Computed values

- vacuum-separated Hf₀.₅Zr₀.₅O₂ (101) slab containing 16 cation planes and constructed from the non-centrosymmetric orthorhombic structure (space group Pca2_1), polar axis along c, alternating Hf and Zr planes, clean surfaces: r2SCAN+rVV10 (remark: this method missed its lab check; it may have no barrier to the lower form; only metastable) bulk-referenced out-of-plane strain between cation planes 7 and 8 (labeled from the face with positive bound polarization charge) 1.1 %, bulk-referenced out-of-plane strain between cation planes 8 and 9 (labeled from the face with positive bound polarization charge) 1.1 %, bulk-referenced out-of-plane strain between cation planes 9 and 10 (labeled from the face with positive bound polarization charge) 1.0 %, bulk-referenced out-of-plane strain between cation planes 10 and 11 (labeled from the face with positive bound polarization charge) 1.3 %, bulk-referenced out-of-plane strain between cation planes 11 and 12 (labeled from the face with positive bound polarization charge) 1.3 %, bulk-referenced out-of-plane strain between cation planes 12 and 13 (labeled from the face with positive bound polarization charge) 0.4 %